Computed values

At the MS2 level, ordered Sb0.5PAs0.5Ga (No. 44) (under biaxial strain of -3% in the (100) plane) shows a density of states N(E) averaged over approximately EF ± 0.2 eV of 0.154 states/eV per atom.

According to PET-OMAD-S (machine-learned potential), CuAu-ordered Ga2PAs (P-4m2) has a bulk modulus K of 72 GPa.

At the r²SCAN level, anatase-type tin(IV) oxide (No. 141) shows a theoretical Eg^dir of 2.915 eV. In the lab, SnO2 (P42/mnm) shows a band gap of 3.5 eV (n-type electrode).

According to GGA-PBEsol, ordered Cd0.5Zn0.5S0.75Se0.25 (No. 156) has a theoretical Eg^dir of 0.772 eV.

At the DFT-LDA level, layered perovskite Sr2MoO4 (I4/mmm) (at 2 GPa) shows a density of states N(E) averaged over approximately EF ± 0.2 eV of 0.344 states/eV per atom.

At the PET-OMat-S (machine-learned potential) level, Cs2LiMnF6 (No. 225) (remark: without LO-TO splitting) shows a top zone-centre optical mode of 431 cm⁻¹.

According to PBE+U, Fe2MnAsO6 (No. 146) has an a of 5.225 angstrom and a unit-cell parameter c of 13.74 angstrom.

According to PBE+D3(BJ), Sn3MgO4 (No. 38) (remark: without LO-TO splitting) has a top zone-centre optical mode of 565 cm⁻¹.

At the GGA-PBE level, Ba2PCl (No. 166) (+3% axial strain in the [1-100] direction) shows an elastic strain energy of 4.641 meV/atom and a uniaxial stress (tension positive) of 1.353 GPa.

According to PET-OMat-S (machine-learned potential), Pb3SiSe (P3m1) has a ΔEf of 0.0 eV atom⁻¹.

At the PBEsol+U level, CuGeO2 (No. 129) (at a pressure of 2.5 GPa) shows a cell volume per atom of 13 Å³ per atom.

According to GGA-PBEsol, Pb2TiSnO6 (No. 87) has a cell volume per atom of 13 Å³ per atom.

At the DFT-LDA level, niobium(III) nitride (NbN) (No. 186) (remark: doubtful: it includes the strain energy of another functional's geometry) shows a relative energy E_rel vs. the P63/mmc (form 1) polymorph of 291.4 meV/atom.

According to GGA-PBEsol, Sr2SnTiO6 (P4/mmm) has a theoretical Eg^dir of 2.320 eV.

At the GGA-PBE level, V2Fe8Co13B6 (Fm-3m) shows a maximum atom-resolved spin moment of 1.710 μB.

At the GGA-PBE level, SiC (P3m1) shows an effective mass of electrons of 0.35 mₑ. Experiment gives SiC (α, wurtzite, P63mc) an electron mass of 0.6 m_e.